When a Ga atom (bonded to 4 O; 3.12 Å from the defect) at interstitial H (charge -1; as H on metal; nearest metals In at 1.9 Å, Ga at 2.0 Å, Zn at 2.6 Å, Ga at 3.1 Å and Zn at 3.4 Å) in amorphous InGaZnO$_4$ is calculated with HSE06 on r2SCAN geometries (remark: such values missed their lab check; a learned potential made the glass; usually not the lowest form at this charge), the quadrupole interaction constant C_Q of the ⁷¹Ga nucleus is 23.4 MHz.
When aniline adsorbed on bare Mo(110) (1.12 nm² cell) is calculated with transition-state theory on optB88-vdW//r2SCAN+rVV10 (remark: not checked against measurements), the Arrhenius activation energy for molecular desorption (250 °C) is 2.95 eV, the base-10 logarithm of the rate constant for desorption of the intact molecule in s⁻¹ at 150 °C is -16.0, the base-10 logarithm of the rate constant for desorption of the intact molecule in s⁻¹ at 250 °C is -9.2, the base-10 logarithm of the rate constant for desorption of the intact molecule in s⁻¹ at 350 °C is -4.7 and the base-10 logarithm of the rate constant for desorption of the intact molecule in s⁻¹ at 450 °C is -1.4.
When H2S adsorbed on bare zinc-blende ZnS(110) (coverage 0.82 per nm², intact) is calculated with rev-vdW-DF2//r2SCAN+rVV10 (remark: the same calculation in r2SCAN+rVV10 missed its lab check), the energy of adsorption, negative when adsorption is favorable is -0.76 eV.
We ran DFT (r2SCAN) on N substituting for O adjacent to an In vacancy defect (N$_{O}$–v$_{In}$) in bixbyite indium(III) oxide (Ia$\bar{3}$) (charge +2, on the In site with 6 O at 2.13 to 2.23 Å, atom: N with 2 O at 1.26 to 1.27 Å, part of the defect) and found that its ground-state partial charge on nitrogen from Bader analysis is 0.63 e.
We ran DFT (r2SCAN) on an In atom (bonded to 5 O; to 4 O without the defect; 3.41 Å from the defect) at interstitial H (charge -1; as a hydroxyl; nearest metals Zn at 2.5 Å, In at 2.8 Å, In at 2.8 Å, Ga at 3.0 Å and Ga at 3.1 Å) in amorphous In-Ga-Zn-O (In:Ga:Zn = 4:1:1) (remark: such values missed their lab check, which had only other elements; a learned potential made the glass; it may ionize in a larger cell; metals trap two of the electrons, and in HSE06 such forms are almost never as stable as charge +1) and found that its QCC C_Q for In-115 is 245 MHz and its electric field gradient asymmetry parameter is 0.71.
When a MoSe$_2$/CuBiP$_2$Se$_6$ heterostructure (monolayer on polar monolayer) (2×2 on 1×1 cells, the polar layer strained to fit, the polar layer's dipole away from MoSe2, which lies on its side without the Cu) is calculated with r2SCAN+rVV10 (remark: not checked against measurements), the interlayer adhesion energy is 16.17 meV Å⁻², the interlayer separation measured between the facing planes of atoms is 3.430 Å, the electrostatic potential offset of the upper vacuum from the lower vacuum is -0.314 V and the transferred electron density Δn from the polar layer to MoSe$_2$ is 1.13 ×10¹² cm⁻².
We ran scalar-relativistic CCSD(T) on an isolated neutral Rb–Cd atom pair (lowest electronic state found, relative to the separate atoms) (remark: not checked against measurements) and found that its energy relative to the separated atoms at R = 2.6 Å is 1.390 eV, its energy relative to the separated atoms at R = 2.8 Å is 0.796 eV, its energy relative to the separated atoms at R = 3 Å is 0.431 eV, its energy relative to the separated atoms at R = 3.25 Å is 0.174 eV and its energy relative to the separated atoms at R = 3.5 Å is 0.046 eV.
When the reaction CHCCHO* + O* → CHCCO* + OH* on Cu(111) is calculated with rev-vdW-DF2 (remark: this method missed its lab check), the E$_a$ relative to separately adsorbed reactants is 1.02 eV.
When a single iridium adatom on a bare GaN(10$\bar{1}$0) surface (unreacted with the surface) is calculated with DFT (PBEsol) (remark: the same calculation in r2SCAN+rVV10 missed its lab check), the binding energy relative to the free atom (positive = bound) is 4.20 eV.
We ran G₀W₀@r2SCAN + r2SCAN relaxation energies on Cu on Al's site in MgAl2O4 spinel (Fd-3m) (remark: less sure for a partly filled d or f shell; the host's gap may be too narrow; not converged with the cell's size; not checked against measurements) and found that its (-/2-) CTL above the VBM is 6.87 eV.
We ran ωB97M-V//ωB97X-D3(BJ) on the gas-phase ion-pair dissociation e⁻ + CrS$_3$ → CrS$_2$⁺ (rearranged) + S⁻ + e⁻ (remark: not checked against measurements; unsure, as CCSD(T) disagrees; spin-contaminated) and found that its thermochemical onset at 0 K is 7.08 eV.
When hcp-Ru(0001) slab with one H atom adsorbed per supercell (101 Å² surface cell) is calculated with r2SCAN + Boltzmann transport (remark: this method missed its lab check), the diffuse scattering fraction 1 - p (0 for specular scattering) is 0.117, the thickness-normalised excess resistivity Δρ·d for one surface of a thick film is 0.84 μΩ cm nm, the σ$_{diff}$ per defect is 8.3 Å² and the Δ(ρt)/n$_d$ with n$_d$ in nm⁻² (clean surface as reference) is 0.60 μΩ cm nm.
We ran ωB97M-V/SMD//B3LYP-D4 with no outer waters on aqueous [MoO2Cl2(H2O)2] (distorted octahedral, singlet) and found that its highest occupied molecular orbital (HOMO) energy is -11.043 eV, its ε$_{LUMO}$ (orbital may be diffuse) is -1.066 eV, its implicit-solvent free energy of solvation is -96.6 kJ mol⁻¹ and its molecular electric dipole moment is 10.95 D.
When C substituting for O (C$_{O}$) in monoclinic hafnia (charge -1, spin 1/2, on the O site with 4 Hf at a mean 2.20 Å, about C1 symmetry, nucleus: Hf with 6 O at 2.04 to 2.27 Å and 1 C at 2.27 Å, 2.27 Å from the atom with the most spin) is calculated with hybrid DFT (HSE06) (remark: this charge is never the stable one; the isotropic part lacks core polarization), the smallest-magnitude principal value of the ¹⁷⁷Hf hyperfine tensor is 118 MHz, the hafnium-177 hyperfine interaction tensor eigenvalue with the middle absolute value is 120 MHz and the ¹⁷⁷Hf principal hyperfine coupling constant (largest in magnitude) is 174 MHz.
We ran hybrid DFT (HSE06) on V_O in a-In-Zn-O (In:Zn = 5:1) (mean over 8 sites with 3 In around the O site, Fermi level at the conduction band minimum, against ½O2) (remark: a learned potential made the glass; not checked against measurements; some of its traps are shallow in r2SCAN, and may ionise in a larger cell) and found that its defect formation energy E^f[X^q] for q = 0 is 2.90 eV.
When migration of the O interstitial in Ti$_2$N (dititanium nitride) (P4$_2$/mnm) (at the highest saddle for diffusion in three dimensions, O next to 6 Ti, host N displaced off the lattice sites) is calculated with DFT (r2SCAN), the shortest O-Ti interatomic distance is 1.95 Å, the d(O–nearest occupied ideal Ti site) is 1.73 Å and the O displacement from the center of the nearest N vacancy is 2.2 Å.